With DD-r2SCAN, we obtain for Cr$_\text{Zr}$ in monoclinic zirconia (N↑ − N↓ equivalent to 0 μB at q = +2 and 1 μB at q = +1) (remark: the same atoms are lower as another defect; the spin is unsure; a lower electronic state was found; the host also self-traps holes; such values missed their lab check) a vertical photoionization energy (hole release from charge +2) of 1.91 eV.
With r2SCAN meta-GGA, we obtain for the As$_\text{Si}$-C$_\text{Si}$ associate in silicon-I (N↑ − N↓ equivalent to 1 μB at q = 0 and 0 μB at q = -1) (remark: the pair isn't bound at some charges; such energies were too low in their lab check) a vertical photoionization energy (electron release from charge -1) of 0.24 eV, a vertical emission energy if radiative (hole capture at charge -1) of 0.54 eV and a vertical photoionization energy (hole release from charge 0) of 0.76 eV.
With r2SCAN meta-GGA, we obtain for the B$_\text{Si}$-V$_\text{O}$ associate in α-quartz silica (μ$_{tot}$(q = +1) = 0 μB, μ$_{tot}$(q = 0) = 1 μB, q = 0 in a metastable atomic configuration) (remark: such energies were too low in their lab check) a vertical photoionization energy (electron release from charge 0) of 5.22 eV and a vertical emission energy if radiative (hole capture at charge 0) of 1.38 eV.
Calculations on P$_\text{Hf}$ in monoclinic hafnium oxide (μ$_{tot}$(q = +1) = 0 μB, μ$_{tot}$(q = 0) = 1 μB, q = 0 in a metastable atomic configuration) with DD-r2SCAN (remark: one charge is never the lowest (negative U); such values missed their lab check) yield a vertical photoionization energy (electron release from charge 0) of 2.31 eV.
With HSE06 hybrid DFT, we obtain for O on N's site in β-Si3N4 (P63/m) (on the N site with 3 Si neighbours at a mean 1.73 Å, net spin 0 μB at charge +1 and 1 μB at charge 0) (remark: one charge is never the lowest (negative U); such energies were too low in their lab check) a vertical photoionization energy (electron release from charge 0) of 4.37 eV and a vertical emission energy if radiative (hole capture at charge 0) of 1.40 eV.
With r2SCAN meta-GGA, we obtain for P on Al's site in α-Al2O3 (R-3c) (net spin 0 μB at charge +2 and 1 μB at charge +1) (remark: one charge is never the lowest (negative U); such energies were too low in their lab check) a vertical photoionization energy (electron release from charge +1) of 5.55 eV and a vertical emission energy if radiative (hole capture at charge +1) of 1.60 eV.
Calculations on the Sn$_\text{In}$-V$_\text{O}$ associate in IGZO (P2/m, no. 10) (cation-ordered cell, In site with 6 O neighbours (mean In–O 2.19 Å), O site with 1 Ga + 3 In neighbours (mean 2.15 Å), total moment 0 μB at q = +3 and 1 μB at q = +2, metastable configuration at q = +2) with r2SCAN meta-GGA (remark: one charge is never the lowest (negative U); the pair isn't bound at some charges; such energies were too low in their lab check) yield a vertical photoionization energy (electron release from charge +2) of 1.31 eV and a vertical emission energy if radiative (hole capture at charge +2) of 0.48 eV.
With r2SCAN meta-GGA, we obtain for Pt on Ga's site in wurtzite GaN (P63mc) (net spin 2 μB at charge -1 and 1 μB at charge -2) (remark: one charge would lose its carrier to a band; such energies were too low in their lab check) a vertical photoionization energy (electron release from charge -2) of 0.59 eV and a vertical emission energy if radiative (hole capture at charge -2) of 1.77 eV.
Calculations on Ga$_\text{In}$ in bixbyite indium oxide (6-coordinate In site, mean In–O bond length 2.18 Å, spin-only moments 1 μB (charge +1) and 0 μB (charge 0)) with DD-r2SCAN (remark: the host also self-traps holes; such values missed their lab check) yield a vertical photoionization energy (hole release from charge +1) of 2.13 eV.
With HSE06 hybrid DFT, we obtain for S on C's site in 4H-SiC (P63mc) (on the hexagonal site of C, net spin 0 μB at charge +2 and 1 μB at charge +1) (remark: such energies were too low in their lab check) a vertical photoionization energy (electron release from charge +1) of 1.17 eV and a vertical emission energy if radiative (hole capture at charge +1) of 1.97 eV.
Calculations on H$_\text{i}$ in HZO (Pc, no. 7) (N↑ − N↓ equivalent to 0 μB at q = +1 and 1 μB at q = 0) with HISS (remark: one charge is never the lowest (negative U); such values missed their lab check) yield a vertical photoionization energy (electron release from charge 0) of 1.71 eV.
With r2SCAN meta-GGA, we obtain for Mn$_\text{Ga}$ in monoclinic gallium oxide (6-coordinate Ga site, mean Ga–O bond length 2.00 Å, spin-only moments 3 μB (charge +1) and 4 μB (charge 0)) (remark: such energies were too low in their lab check) a vertical photoionization energy (electron release from charge 0) of 2.30 eV.
With HISS, we obtain for V$_\text{Ge}$ in alpha-germanium (N↑ − N↓ equivalent to 1 μB at q = -3 and 0 μB at q = -4) (remark: such values missed their lab check) a vertical photoionization energy (electron release from charge -4) of 0.21 eV, a vertical emission energy if radiative (hole capture at charge -4) of 0.85 eV and a vertical photoionization energy (hole release from charge -3) of 1.06 eV.